According to r2SCAN meta-GGA, FrHg$_2$ (space group Imma, #74) has an energy of formation of -0.27 eV per atom.
According to r2SCAN+rVV10, TlSe-type In$_{0.5}$Ga$_{0.5}$Te (space group I4/mcm, #140) (remark: only rough, in a semimetal) has a ratio of the second-greatest to the greatest of the three principal plasma energies of 1.
At the DFT (PBEsol) level, ThRhH$_6$ (space group R-3m, #166) shows a net moment of 0.00 μB per atom.
At the r2SCAN+rVV10 level, 1T-titanium disulfide shows a density of 3.22 g/cm³, an energy above competing phases of -27 meV/atom and a cohesive energy of 5.20 eV/atom. As measured, it has a density of 3.22 g/cm³ (293 K) and a cohesive energy of 4.94 eV per atom (heats of formation).
At the r2SCAN, of the electrons alone, at long wavelengths level, Th$_2$(CN$_2$)N$_2$ (space group Cmce, #64) shows a refractive index of 2.450 and a birefringence of 0.317.
At the r2SCAN+rVV10 level, PtCu$_2$Au$_7$AlO$_2$ (space group P3m1, #156) shows a density of 15.60 g/cm³, an energy above competing phases of 41 meV/atom, a cohesive energy of 4.59 eV/atom and a states at Fermi level of 0.24 per eV per atom.
According to r2SCAN meta-GGA, Ac2MgSi3O10 (space group P-1) (remark: without LO-TO splitting) has a top optical phonon of 959 cm⁻¹.
According to r2SCAN+rVV10, TlSrBiCl$_6$ (space group P3, #143) has a calculated band gap of 3.16 eV.
According to r2SCAN meta-GGA, Pa3As4 (space group I-43d) has a volume of 22.7 Å³ per atom.
At the r2SCAN, for the best-conducting or the mean polarisation level, CsCl-type LuPd (space group Pm-3m) shows an energy of the lowest plasmon for the best-conducting or the mean polarisation of 11.20 eV.
At the r2SCAN meta-GGA level, aluminum antimonate (space group I4$_1$md, #109) shows a volume of 10.2 Å³ per atom.
At the r2SCAN meta-GGA level, MgAl2 (space group I41/amd) shows a share of sunlight that a flat surface absorbs of 13 %, a plasmonic quality −ε1/ε2 at 300 nm of 4.12, a reflectance at 300 nm of 88 % and a transmittance of daylight through a film 10 nm thick of 10 %.